First-principles data

- RbCuO2 in Cmcm: GGA-PBEsol formation energy -1.0 eV per atom
- Ti2WNbC4 in No. 99: GGA-PBEsol lowest optical phonon at the zone centre (negative if imaginary) 131.6 cm⁻¹
- Cs2Ga2BrCl5 in No. 1, -1% equibiaxial strain in (001): GGA-PBEsol (remark: without LO-TO splitting) highest zone-center phonon frequency 357 cm⁻¹
- SnSi5 in Imm2: SCAN+rVV10 volume 22 Å³ per atom
- NbMoN in No. 129: MACE-MPA-0 (machine-learned potential) lowest optical phonon at the zone centre (negative if imaginary) 93.76 cm⁻¹
- Al3Tl2P3S3 in No. 6: TASK (remark: doubtful) hole mass (harmonic mean over directions) 1.632 m_e
- Ca3InO in No. 221: GGA-PBEsol formation energy -1.5 eV per atom
- LiYSTe in No. 156: rSCAN volume 27 Å³ per atom